At the r²SCAN with independent particles and HSE06's gap level, triclinic Si3F10 (P-1, triclinic) shows a high-frequency dielectric constant ε_∞ in the independent-particle approximation of 1.87, a theoretical maximum solar cell efficiency for a film 500 nm thick of 5.3 % and a linear absorption coefficient at a wavelength of 589 nm of 0.00 per μm. According to r²SCAN+rVV10 with independent particles and HSE06's gap, hexagonal LiVS2 (P6_3/mmc, hexagonal) has a high-frequency dielectric constant ε_∞ in the independent-particle approximation of 10.59 and a linear absorption coefficient at a wavelength of 589 nm of 25.71 per μm. According to r²SCAN+U with independent particles and r²SCAN+U's gap, tetragonal Ba2CuWO6 (I4/mmm, tetragonal) has a high-frequency dielectric constant ε_∞ in the independent-particle approximation of 5.37 and a linear absorption coefficient at a wavelength of 589 nm of 0.00 per μm. At the r²SCAN with independent particles and HSE06's gap level, trigonal GaPHI (P3m1, trigonal) shows a high-frequency dielectric constant ε_∞ in the independent-particle approximation of 5.83, a theoretical maximum solar cell efficiency for a film 500 nm thick of 16.4 % and a linear absorption coefficient at a wavelength of 589 nm of 0.66 per μm.